Computed values

At the r2SCAN level, a neutral As vacancy (site 2 of 2) in Ca8As5S in I-4 (28-atom cell) shows a density of states within about 0.4 eV of the Fermi energy of 0.101 states/eV per atom. At the PBEsol level, Mg substituting for Sc in Y2ScRh3 in P4/mmm (1 in 4) shows a density of states within about 0.4 eV of the Fermi energy of 0.426 states/eV per atom. According to r2SCAN, P_{Te} in Hf6FeTe2 in P31m, no. 157 (on 1 of 6 sublattice sites) has a density of states within about 0.4 eV of the Fermi energy of 0.632 states/eV per atom. According to HSE12s, P_{N} in SrLaRh2N2 in P-4m2, no. 115 (on 1 of 8 sublattice sites) has a density of states within about 0.4 eV of the Fermi energy of 0.313 states/eV per atom. According to PBEsol, Zn substituting for Ga in Sc10Ga3As3 in P-62m (1 in 6) has a density of states within about 0.4 eV of the Fermi energy of 0.808 states/eV per atom. According to r2SCAN, a neutral La-on-Ru antisite (next to 3 In and 6 La) in LaRuIn in P31m (27-atom cell) has a density of states within about 0.4 eV of the Fermi energy of 0.687 states/eV per atom. According to r2SCAN, neutral Ge_{Si} in ordered Sn0.375Si0.125Ge0.5 in Amm2, no. 38 (supercell size: 32 atoms) has a density of states within about 0.4 eV of the Fermi energy of 0.073 states/eV per atom. According to HSE06, Ta3ZnC2 in P63/mmc has a density of states within about 0.4 eV of the Fermi energy of 0.301 states/eV per atom. According to mBEEF, LaPd4ZnAl2 in R-3m, no. 166 has a density of states within about 0.4 eV of the Fermi energy of 0.433 states/eV per atom. At the r2SCAN+SOC level, Ti2Ni4CdGa in P4/mmm, no. 123 shows a density of states within about 0.4 eV of the Fermi energy of 0.932 states/eV per atom. According to r2SCAN+D3(BJ)-ATM, Se_{S} (site 1 of 2) in Zr3S2Te4 in P3m1, no. 156 (x_Se = 25%) has a density of states within about 0.4 eV of the Fermi energy of 0.226 states/eV per atom. At the PBEsol level, Pt_{Fe} (next to 4 Al and 4 Fe) in D03 Fe3Al (x_Pt = 8.33%) shows a density of states within about 0.4 eV of the Fermi energy of 0.843 states/eV per atom, a spin polarisation near the Fermi level of -23.97 %, a total spin moment per cell of 21.88 μB and a largest local magnetic moment (spin contribution) of 2.412 μB. According to MS-PBEl, Ge_{Ga} in HfMn4Ga in F-43m, no. 216 (on 1 of 4 sublattice sites) (remark: doubtful: the result may owe much to the strain of another method's geometry) has a density of states within about 0.4 eV of the Fermi energy of 1.171 states/eV per atom, a spin polarisation near the Fermi level of -1.91 %, a total spin moment per cell of 30.97 μB and a largest local magnetic moment (spin contribution) of 2.192 μB. According to HSE06, neutral O_{i} in SrRh2O6 in P-31m, no. 162 (supercell size: 27 atoms) has a density of states within about 0.4 eV of the Fermi energy of 0.066 states/eV per atom, a spin polarisation near the Fermi level of -90.96 %, a total spin moment per cell of 10 μB and a largest local magnetic moment (spin contribution) of 0.982 μB. According to r2SCAN+SOC, a neutral Ta-on-Te antisite (site 2 of 3) in TaW3S5Te3 in Pm (24-atom cell) has a density of states within about 0.4 eV of the Fermi energy of 0.160 states/eV per atom. According to r2SCAN+SOC, Be_{Si} in Hf5Si3 in P63/mcm, no. 193 (on 1 of 12 sublattice sites) has a density of states within about 0.4 eV of the Fermi energy of 0.461 states/eV per atom.